HSE06 hybrid DFT gives W substitutional at the Zr site of freestanding single-layer 1T-ZrSe2 (remark: r2SCAN+rVV10 and HSE06 give different structures; such sites, shapes and spins missed their lab check) a shortest W–Se bond length, charge state +1 of 2.36 Å and a Bader charge of the W atom in charge state +1 of 1.54 e. DD-RSH-CAM predicts that an interstitial W atom in orthorhombic GeAsSe (space group Pnna) (remark: this charge state isn't settled) has a d_min(W–Se), q = -3 of 2.31 Å. r2SCAN+rVV10 gives a W dopant on a Cd site in wurtzite cadmium selenide (space group P6_3mc) a d_min(W–Se), q = +1 of 2.48 Å and a W displacement from the ideal lattice site, charge state +1 of 0.10 Å. DD-RSH-CAM gives a W dopant on a Zn site in zinc-blende ZnSe (space group F-43m) a d_min(W–Se), q = +2 of 2.43 Å, a W displacement from the ideal lattice site, charge state +2 of 0.05 Å, a d_min(W–Se), q = +1 of 2.48 Å, a W displacement from the ideal lattice site, charge state +1 of 0.12 Å, a d_min(W–Se), q = 0 of 2.51 Å and a W displacement from the ideal lattice site, charge state 0 of 0.04 Å.